Computed values

vapor-phase conversion of Ir(CH2CHCH2)(CO)3 into IrH(CH2CHCH2)(CH3O)(CO)3 via CH3OH oxidative addition
functional: r²SCAN-D4//ωB97X-D3(BJ)
remark: the same calculation in ωB97M-V missed its lab check on activation energies
activation enthalpy at 298 K (from separated reactants, singlet path): 170.9 kJ/mol

the gas-phase protolysis WO(NH2)3F + NH3 → WO(NH2)4 + HF
functional: CCSD(T)//ωB97X-D3(BJ)
remark: the same calculation in ωB97M-V missed its lab check on activation energies; the saddle lies below the separated products; its basis overbinds saddles with such heavy atoms, so the barrier is probably too low
activation enthalpy at 298 K (from separated reactants, singlet path): 73.3 kJ/mol

gas-phase abstraction Ni(Me-amd)2 + H → Ni(CH3NC(CH3)NCH2)(Me-amd) + H2, Me-amd: N,N'-dimethylacetamidinate
functional: ωB97M-V//ωB97X-D3(BJ)
remark: this method missed its lab check on activation energies; spin-contaminated
activation enthalpy at 298 K (from separated reactants, doublet path): -2.4 kJ/mol

the gas-phase protolysis Ga(CH3O)(CH3)2 + CH3OH → Ga(CH3O)2(CH3) + CH4
functional: ωB97M-V//ωB97X-D3(BJ)
remark: this method missed its lab check on activation energies
activation enthalpy at 298 K (from separated reactants, singlet path): 49.2 kJ/mol

Ga(C2H5)2Cl + HCl → Ga(C2H5)Cl2 + C2H6 (gas-phase protonolysis)
functional: ωB97M-V//ωB97X-D3(BJ)
remark: this method missed its lab check on activation energies
activation enthalpy at 298 K (from separated reactants, singlet path): 34.9 kJ/mol

the gas-phase abstraction SiH3N(CH3)2 + NH2 → SiH3N(CH2)(CH3) + NH3
functional: PW6B95-D3(BJ)//ωB97X-D3(BJ)
remark: the same calculation in ωB97M-V missed its lab check on activation energies
activation enthalpy at 298 K (from separated reactants, doublet path): 3.9 kJ/mol

Mo(NH2)F5 + NH3 → Mo(NH2)2F4 + HF (gas-phase protonolysis)
functional: PBE0-D3(BJ)//ωB97X-D3(BJ)
remark: the same calculation in ωB97M-V missed its lab check on activation energies
activation enthalpy at 298 K (from separated reactants, singlet path): 34.0 kJ/mol

gas-phase ligand exchange RhCl3 + Si(CH3)3(N(CH3)2) → Rh(N(CH3)2)Cl2 + SiCl(CH3)3
functional: PW6B95-D3(BJ)//ωB97X-D3(BJ)
remark: not checked against measurements; a ground state's spin is unsure
activation enthalpy at 298 K (from separated reactants, singlet path): -98.9 kJ/mol

the gas-phase ligand exchange SiH(N(CH3)2)3 + Al(CH3)3 → SiH(CH3)(N(CH3)2)2 + Al(N(CH3)2)(CH3)2
functional: PW6B95-D3(BJ)//ωB97X-D3(BJ)
remark: not checked against measurements; a lower saddle may exist
activation enthalpy at 298 K (from separated reactants, singlet path): 23.7 kJ/mol

RhCl3 + GeH4 → RhHCl2 + GeH3Cl (gas-phase ligand exchange)
functional: r²SCAN-D4//ωB97X-D3(BJ)
remark: not checked against measurements; a ground state's spin is unsure
activation enthalpy at 298 K (from separated reactants, triplet path): -67.9 kJ/mol

gas-phase abstraction Pt(CH3)2(cod) + NH2 → Pt(CH2)(CH3)(cod) + NH3, cod: 1,5-cyclooctadiene
functional: PW6B95-D3(BJ)//ωB97X-D3(BJ)
remark: the same calculation in ωB97M-V missed its lab check on activation energies
activation enthalpy at 298 K (from separated reactants, doublet path): 9.8 kJ/mol

the gas-phase silylation InF3 + SiHCl3 → In(SiCl3)F2 + HF
functional: r²SCAN-D4//ωB97X-D3(BJ)
remark: not checked against measurements
activation enthalpy at 298 K (from separated reactants, singlet path): 68.5 kJ/mol

the gas-phase protolysis IrH(PF3)4 + HCl → IrCl(PF3)4 + H2
functional: ωB97M-V//ωB97X-D3(BJ)
remark: this method missed its lab check on activation energies; a lower saddle may exist
activation enthalpy at 298 K (from separated reactants, singlet path): 187.1 kJ/mol

gas-phase oxidative addition Ru(acac)2(CO) + CH3CH2I → Ru(C2H5)(acac)2I(CO), acac: acetylacetonate
functional: PBE0-D3(BJ)//ωB97X-D3(BJ)
remark: the same calculation in ωB97M-V missed its lab check on activation energies; part of the path wasn't followed, so the barrier may be higher; backside and radical paths weren't searched
activation enthalpy at 298 K (from separated reactants, singlet path): 88.5 kJ/mol

gas-phase oxidative addition Ru(PhEt) + H2S → RuH(PhEt)(SH), PhEt: ethylbenzene
functional: ωB97M-V//ωB97X-D3(BJ) (ωB97X-V for some structures)
remark: this method missed its lab check on activation energies; spin-contaminated
activation enthalpy at 298 K (from separated reactants, singlet path): -47.6 kJ/mol

gas-phase reaction Rh(hfac)(CO)2 + HCOOH → Rh(HCOO)(CO)2 + Hhfac, Hhfac: hexafluoroacetylacetone (enol), hfac: hexafluoroacetylacetonate
functional: ωB97M-V//ωB97X-D3(BJ)
remark: this method missed its lab check on activation energies; the saddle lies below the separated products; part of the path wasn't followed, so the barrier may be higher
activation enthalpy at 298 K (from separated reactants, singlet path): 16.5 kJ/mol

gas-phase protolysis Sc(Me-amd)Cp2 + CH3OH → Sc(Me-amd)(CH3O)Cp + CpH, Me-amd: N,N'-dimethylacetamidinate
functional: ωB97M-V//ωB97X-D3(BJ)
remark: this method missed its lab check on activation energies
activation enthalpy at 298 K (from separated reactants, singlet path): 41.5 kJ/mol

gas-phase oxygen transfer Rh(MeCp) + N2O → RhO(MeCp) + N2
functional: PBE0-D3(BJ)//ωB97X-D3(BJ)
remark: the same calculation in ωB97M-V missed its lab check on activation energies; a far lower saddle may exist
activation enthalpy at 298 K (from separated reactants, triplet path): -31.9 kJ/mol

Sn(CH3O)(CH3)3 + CH3OH → Sn(CH3O)2(CH3)2 + CH4 (gas-phase protonolysis)
functional: CCSD(T)//ωB97X-D3(BJ)
remark: the same calculation in ωB97M-V missed its lab check on activation energies; its basis overbinds saddles with such heavy atoms, so the barrier is probably too low
activation enthalpy at 298 K (from separated reactants, singlet path): 107.9 kJ/mol

the gas-phase ligand exchange SiHCl3 + In(CH3)3 → SiCl3CH3 + InH(CH3)2
functional: ωB97M-V//ωB97X-D3(BJ)
remark: not checked against measurements
activation enthalpy at 298 K (from separated reactants, singlet path): 89.4 kJ/mol

gas-phase reaction between ZrF4 and GeH3 yielding ZrF3 and GeH3F by abstraction
functional: PBE0-D3(BJ)//ωB97X-D3(BJ)
remark: the same calculation in ωB97M-V missed its lab check on activation energies; the saddle lies below the separated products
activation enthalpy at 298 K (from separated reactants, doublet path): 77.8 kJ/mol

the gas-phase abstraction W((CH3)3CN)2(N(CH3)2)2 + OH → W(CH3C(CH2)(CH3)N)((CH3)3CN)(N(CH3)2)2 + H2O
functional: PW6B95-D3(BJ)//ωB97X-D3(BJ)
remark: the same calculation in ωB97M-V missed its lab check on activation energies
activation enthalpy at 298 K (from separated reactants, doublet path): -23.0 kJ/mol

gas-phase ligand exchange Al(CH3)2Cl + Si(CH3)3(N(CH3)2) → Al(N(CH3)2)(CH3)Cl + Si(CH3)4
functional: PBE0-D3(BJ)//ωB97X-D3(BJ)
remark: not checked against measurements
activation enthalpy at 298 K (from separated reactants, singlet path): 48.1 kJ/mol

NbCl5 + CH3CH2OH → Nb(CH3CH2O)Cl4 + HCl (gas-phase protonolysis)
functional: CCSD(T)//ωB97X-D3(BJ)
remark: the same calculation in ωB97M-V missed its lab check on activation energies; its basis overbinds saddles with such heavy atoms, so the barrier is probably too low
activation enthalpy at 298 K (from separated reactants, singlet path): -11.6 kJ/mol